Compound & Symmetry & Case & Method & Remark & Zr-91 spin-dipolar hyperfine constant A_dip (A∥ = A_iso + 2A_dip) [MHz] \\
\hline
HfZrO4 & Pc, no. 7 & Sr(Hf)–Si(Hf), polar orthorhombic phase, Hf and Zr in alternate (001) planes, charge -1, spin 1/2, about C1 symmetry, nucleus: Zr with 7 O at 2.06 to 2.34 Å, 2.15 Å from the atom with the most spin & PBEsol on HSE06 geometries & this charge is never the stable one; the isotropic part lacks core polarization & -2.99 \\